{"formula": "Sn2TeSe", "sg": "Pmc21", "xc": "r2SCAN+rVV10", "volume [Å³/atom]": 29.9}
{"formula": "monoclinic Mn-Pt-Ga compound MnPt3Ga2", "sg": "#12", "xc": "r2SCAN", "volume [Å³/atom]": 14.7}
{"formula": "trigonal lithium strontium plutonium bromide (LiSrPuBr6)", "sg": "#163", "xc": "r2SCAN+rVV10", "volume [Å³/atom]": 32.2}
{"formula": "rhombohedral Ag-Au-Zn compound AgAu4Zn10", "sg": "#166", "xc": "r2SCAN", "volume [Å³/atom]": 18.0}
{"formula": "orthorhombic Ca-Y-Pt compound Ca2YPt", "sg": "#38", "xc": "r2SCAN", "volume [Å³/atom]": 32.3}
{"formula": "rhombohedral Co-Au-Zn compound CoAu6Zn12", "sg": "#166", "xc": "r2SCAN", "volume [Å³/atom]": 15.8}
{"formula": "monoclinic AuCl3S", "sg": "#15", "xc": "r2SCAN+rVV10", "volume [Å³/atom]": 29.2}
{"formula": "monoclinic Rb2Se2SiTe", "sg": "#12", "xc": "r2SCAN+rVV10", "volume [Å³/atom]": 35.0}